At the r²SCAN shifted to the HSE06 gap level, IrK₂CsO₄ (space group I4/mmm) shows a calculated onset above band gap of 1.07 eV, an onset of direct absorption at 10 per μm of 2.75 eV, a direct absorption at 589 nm of 0.0063 per μm and an efficiency of an ideal solar cell 0.5 μm thick by direct absorption of 5.0 %. At the r²SCAN+U shifted to the HSE06 gap level, Mn₃Fe₂SnP₆O₂₄ (space group P1) shows a calculated onset above band gap of 0.74 eV, an onset of direct absorption at 10 per μm of 3.53 eV, a direct absorption at 589 nm of 2.6 per μm and an efficiency of an ideal solar cell 0.5 μm thick by direct absorption of 16.1 %.